* gas-phase dissociation P(vinyl)3⁺ → P(vinyl)2⁺ + C2H3: ωB97M-V//ωB97X-D3(BJ) (remark: not checked against measurements) dissociation energy at 0 K 2.90 eV
* a-ZrO2 on a-Al2O3, Zr atom (bonded to 7 O at 2.04 to 2.31 Å; 2.9 Å from the defect's centre; 3.1 Å into the amorphous ZrO2 from the interface) at an O vacancy (charge +1; spin moment 1 μB; 1.7 Å into the amorphous ZrO2 from the interface) in a stack: HSE06 ΔSCF (remark: atoms' shifts narrowly missed their lab check; one small model of the interface; the mean of any spin-split line; includes a wider rearrangement of the stack; the carrier is trapped on other atoms nearby; includes a move of the unpaired electrons, which photoemission may not show) core-level Zr 3d binding-energy shift (relative to the same atom without the defect) -0.85 eV
* gas-phase fragmentation of the InClI⁻ anion to I⁻ and neutral InCl: ωB97M-V//ωB97X-D3(BJ) (remark: not checked against measurements) dissociation energy at 0 K 1.14 eV
* monoclinic Ga2O3, C–vacancy complex (C(O)–V(O)), charge 0, on the Ga site with 4 O at 1.84 to 1.87 Å, the O site with 3 Ga at 1.84 to 1.94 Å and the O site with 4 Ga at 1.87 to 2.07 Å, atom: C with 4 Ga at 1.92 to 1.96 Å, part of the defect: HSE06 ΔSCF on r2SCAN geometries (remark: such values missed their lab check) core-level C 1s binding-energy shift (relative to interstitial C at charge +4) -11.08 eV
* wurtzite GaN (P63mc), Pt on Ga's site, in its lowest form at each charge: DD-r2SCAN (remark: not checked against measurements) relaxation volume (charge -1, Fermi level at the valence band top) 6.7 Å³, relaxation volume (charge -1, Fermi level at the conduction band bottom) 0.6 Å³, slope of the formation energy with tensile biaxial strain in the (001) plane (charge -1, Fermi level at the valence band top) -21 meV/%, slope of the formation energy with tensile strain under uniaxial stress along [100] (charge -1, Fermi level at the valence band top) -7 meV/%
* indium zinc oxide (amorphous, 1 In per 3 Zn), Zn atom (bonded to 4 O; 3.83 Å from the defect) at an O vacancy (charge 0; the missing O was bonded to 1 In and 3 Zn; nearest metals Zn at 1.6 Å, Zn at 1.8 Å, In at 1.9 Å, Zn at 3.1 Å and Zn at 3.2 Å): HSE06 on r2SCAN geometries (remark: such values missed their lab check; a learned potential made the glass; it may ionize in a larger cell; the sign means little, as η is near 1) quadrupole coupling C_Q of ⁶⁷Zn 27.3 MHz
* aqueous oxidation of the Si-Si bond of SiH(OH)-SiH2 in the ring SiH(OH)(SiH2)4 (a cluster model of amorphous silicon) by peracetic acid, explicit solvation by 3 extra waters, 1 molar etchant, oxidation in more than one elementary step: ωB97M-V/SMD//B3LYP-D4 (remark: this method missed its lab check) Gibbs energy of the reactant complex relative to the separated reactants (25 °C) 14.3 kJ/mol, Gibbs energy of the first transition state relative to the separated reactants (Si-O forms, 25 °C) 74.8 kJ/mol, Gibbs energy of the intermediate relative to the separated reactants (adduct, 25 °C) 60.9 kJ/mol, Gibbs energy of the second transition state relative to the separated reactants (Si-O forms, Si-Si breaks and O-O breaks, 25 °C) 77.0 kJ/mol, Gibbs energy of the product complex relative to the separated reactants (25 °C) -512.2 kJ/mol
* 180° domain wall on the (100) plane of Pca2_1 ZrO2, tetragonal mode not reversed, polar layers shifted ½ cell, strain ⊥ P: +1.5% along a, 0% along b: LDA on r2SCAN+rVV10 geometries (remark: not checked against measurements) wall energy 427.8 mJ/m²
* TaCl5 on Si(100)-(2×1) where every dimer carries one OH on one atom and one H on the other, the OH always on the same side of the row, 0.85 intact molecules per nm²: RPBE-D3//r2SCAN+rVV10 (remark: not checked against measurements) adsorption energy (negative if bound) -1.20 eV
* bond scission of adsorbed CH3Br that gives CH3* and Br* on molybdenum (110): RPBE//rev-vdW-DF2 (remark: not checked against measurements) reaction energy (each species adsorbed separately) -2.13 eV
* gas-phase dissociative ionization e⁻ + Si(NMe2)2(OMe) → Si(NMe2)(OMe)⁺ + NMe2 + 2 e⁻: ωB97M-V//ωB97X-D3(BJ) (remark: not checked against measurements) thermochemical threshold energy at 0 K 9.84 eV
* amorphous indium gallium zinc oxide with an atomic ratio of In:Ga:Zn = 2:2:1, O atom (bonded to 2 In and 1 Zn at 1.91 to 2.09 Å), defect-free, melt-quenched sample 4: r2SCAN (remark: such values missed their lab check; a learned potential made the glass) quadrupole coupling C_Q of ¹⁷O 5.88 MHz, field-gradient asymmetry η 0.33